Rb2IrF6 (P-3m1) was studied in r²SCAN, where its DOS effective mass m_d* of the conduction band equals 13 m_e, its conduction-band effective DOS at 300 K equals 1.2e+21 cm^-3, its ΔE to next CB (same spin) equals 2.61 eV, its hole effective mass m_h* equals 18 m_e, its hole DOS effective mass equals 19 m_e and its valence band effective density of states N_v at 300 K equals 2.1e+21 cm^-3.
Na2RbPSe4 (P-42_1c) was studied in r2SCAN+rVV10, where its CBM effective mass equals 0.65 m_e.